Computed values

formula, symmetry, functional, result
In3Rh2, P-3m1, DFT (r2SCAN), reflectivity (450 nm) 39 %; reflectivity (550 nm) 49 %; reflectivity (633 nm) 58 %; reflectivity (650 nm) 59 %
Br6La2Rb, C2/m, r2SCAN+rVV10 shifted to the HSE06 gap, 589 nm refractive index along an indicatrix axis inclined at 7° to b 1.91; refractive index n for 589 nm light polarised almost normal to the a–b plane 1.97; refractive index at 589 nm in a direction 7° from the a axis 2.06
BiCsSn, P6_3mc, hybrid DFT (HSE06), calculated bandgap 0.2 eV
LaIrInGa4, P4/mmm, DFT (r2SCAN), reflectance trough wavelength 520 nm; reflectivity at the dip 46 %
GeMnS4, C2/m, r2SCAN+rVV10, single-crystal elastic constant C46 -21.6 GPa
ZrRhIrPt, Pmmm, DFT (r2SCAN), Drude plasma energy ħΩ_p 5.62 eV; root-mean-square Fermi velocity 6.16 ×10⁵ m/s; electrical resistivity times electron MFP 9.99 ×10⁻¹⁶ Ω m²; plasma frequency along the direction where it is lowest 5.40 eV; ħω_p (max) 5.86 eV; figure of merit ρλ along the optimal transport axis 9.25 ×10⁻¹⁶ Ω m²
Hf2Na6O7, P-1, r2SCAN shifted to the HSE06 gap, "589 nm refractive index along an indicatrix axis inclined at 31° to b 1.75; refractive index at 589 nm in a direction 10° from the a axis 1.79; refractive index (589 nm, 38° from c) 1.80"
C24H22CuN4O4, P-1, r2SCAN+rVV10 shifted to the HSE06 gap, "lowest photon energy with direct absorption coefficient α_dir ≥ 1 μm⁻¹ 4.51 eV; calculated E_onset − Eg 1.40 eV; lowest photon energy with direct absorption coefficient α_dir ≥ 10 μm⁻¹ 4.90 eV; absorption coefficient at 589 nm from direct transitions 0.00 per μm; ideal solar cell efficiency η (thickness L = 0.5 μm, direct absorption) 0.5 %"
EuPdPt, Imma, DFT (r2SCAN), Drude plasma energy ħΩ_p 3.26 eV; root-mean-square Fermi velocity 3.14 ×10⁵ m/s; electrical resistivity times electron MFP 16.4 ×10⁻¹⁶ Ω m²; plasma frequency along the direction where it is lowest 2.82 eV; ħω_p (max) 3.72 eV; figure of merit ρλ along the optimal transport axis 13.3 ×10⁻¹⁶ Ω m²
KSnO2, P-1, DFT (r2SCAN), V/N 18 A^3/atom
C6H10Cl2Cu2N2O2, C2/c, r2SCAN+rVV10, carbon 2p occupation number per atom 2.6; barycentre of the filled part of the C 2p band referenced to the valence band edge Ev -5.92 eV; oxygen 2p occupation number per atom 4.4; barycentre of the filled part of the O 2p band referenced to the valence band edge Ev -6.99 eV; chlorine 3p occupation number per atom 5.7; barycentre of the filled part of the Cl 3p band referenced to the valence band edge Ev -2.73 eV
Cl6Ga2HgLi2, P-1, r2SCAN+rVV10, hole mass mh at 20° off the b-axis 2.0 m0; hole effective mass mh* at 18° to the [1−11] axis 2.4 m0; hole effective mass mh* at 11° to the [11−1] axis 10 m0